Computed values

crystal; system; theory; remark; initial-state In 1s core-level binding energy shift relative to the In average in the defect-free film [eV]
amorphous InGaZnO4 (cooled at 3 K/ps); "In atom (neighbours O at 2.08, 2.09, 2.15, 2.17, 2.18 and 2.41 Å; nearest metal Zn at 2.99 Å), defect-free, quenched sample 7"; r2SCAN; "not checked against measurements; a learned potential made the glass"; -0.40